Computed values

Compound & Case & Functional & Remark & Result \\
\hline
(101) face of alpha-cristobalite SiO$_2$ carrying 4.9 hydroxyls per square nanometre as single silanols & Br atom (in Br2Sb; bonded to Sb; one of 2 alike) of the adsorbed product of the step O-H* + SbBr3 → O-SbBr2* + HBr, at a coverage of 0.61/nm² & r2SCAN ΔSCF on r2SCAN+rVV10 geometries & its lab check passed, but had no case like this; the product may have lower forms; less sure, as electrons probably drifted into a level that the hole pulls down & binding energy E$_b$ of the bromine 3d5/2 level with respect to the vacuum level of the surface without adsorbates (calibrated to one measured line) 74.89 eV \\
adsorbate-free Rh(111) & Br atom (bonded to Si) of intact adsorbed SiBr4, at a coverage of 1.01/nm² & RPBE ΔSCF on r2SCAN+rVV10 geometries & its lab check passed, but had no case like this; at best metastable, as a reacted form is lower; a charge-transfer final state, so the main line may lie higher & Br 3d5/2 core-level binding energy relative to E$_F$ (calibrated against one experimental peak) 70.18 eV \\
amorphous HfO$_2$ with a surface OH density of 6.7 nm⁻² & Br atom (bonded to Hf of the surface; accepting an H bond from O) of reacted SiBr4 (split into Br3Si (on O) and Br (on Hf)), at a coverage of 0.84/nm² & r2SCAN ΔSCF on r2SCAN+rVV10 geometries & its lab check passed, but had no case like this; one small patch, and a learned potential made the glass; other products may be lower & binding energy E$_b$ of the bromine 3d5/2 level with respect to the vacuum level of the surface without adsorbates (calibrated to one measured line) 72.77 eV \\
clean CoSi$_2$(111) with the surface stacking sequence Si/Co/Si & Br atom (in Br3Ti; bonded to Ti) of reacted TiBr4 (split into Br3Ti (on Co and Si) and Br (on Co and Si)), at a coverage of 0.91/nm² & PBEsol ΔSCF on r2SCAN+rVV10 geometries & its lab check passed, but had no case like this; other products may be lower & Br 3d5/2 core-level binding energy relative to E$_F$ (calibrated against one experimental peak) 68.19 eV \\